| Compound | Symmetry | System | Method | Calculated band gap [eV] |
|---|---|---|---|---|
| RuCo2Si6 | Immm, no. 71 | at 2.5 GPa | DFT (PBEsol) | 0.00 |
| RbAgI2 | P-3m1, no. 164 | - | rSCAN | 2.67 |